r2SCAN+U run on Tl2AcNp3O12 (space group C2/m) finished: occupation n_2p per O atom = 4.5, centroid of the occupied O 2p PDOS (E_VBM = 0) = -2.27 eV
r2SCAN+rVV10 run on radium lanthanum copper telluride (RaLaCuTe3) (space group Cmcm) finished: occupation n_5d per La atom = 2.0, occupation n_4f per La atom = 0.2, centroid of the occupied La 4f PDOS (E_VBM = 0) = -1.19 eV, occupation n_3d per Cu atom = 9.8, centroid of the occupied Cu 3d PDOS (E_VBM = 0) = -1.79 eV, occupation n_5s per Te atom = 1.8